Calculated properties

Task: estimate the rSCAN result for Hf3Nb2O10 (space group I4/mmm).
Answer: DOS within ~0.4 eV of E<sub>F</sub> 0.555 states/eV per atom

Task: estimate the GGA-PBE result for CrFeNi<sub>2</sub>P<sub>2</sub> (space group P-62m) (ε<sub>biax</sub> = -3% in the (0001) plane).
Answer: DOS within ~0.4 eV of E<sub>F</sub> 0.755 states/eV per atom, spin polarisation near the Fermi level -29.17 %, maximum spin magnetic moment on a single atom 1.674 μB, elastic strain energy 14.44 meV per atom and mean in-plane stress (negative in compression) -7.747 GPa

Task: estimate the GGA-PBE result for RhCo (space group P-3m1).
Answer: DOS within ~0.4 eV of E<sub>F</sub> 1.243 states/eV per atom and maximum spin magnetic moment on a single atom 1.817 μB

Q: What does r2SCAN+D3(BJ) give for Al3B5As8 (space group P3m1)?
A: The DOS within ~0.4 eV of E<sub>F</sub> is 0.287 states/eV per atom.

Task: estimate the GGA-PBE result for ZrAl<sub>5</sub>C<sub>6</sub> (space group C2/m).
Answer: DOS within ~0.4 eV of E<sub>F</sub> 0.527 states/eV per atom

Task: estimate the rev-vdW-DF2 result for CrSSe (space group P3m1).
Answer: DOS within ~0.4 eV of E<sub>F</sub> 0.602 states/eV per atom, spin polarisation near the Fermi level 75.32 % and maximum spin magnetic moment on a single atom 2.416 μB

Task: estimate the rev-vdW-DF2 result for NbVN<sub>2</sub> (space group Imm2).
Answer: DOS within ~0.4 eV of E<sub>F</sub> 0.179 states/eV per atom

Q: What does r²SCAN give for WMo3N4 (space group P-3m1)?
A: The DOS within ~0.4 eV of E<sub>F</sub> is 0.368 states/eV per atom.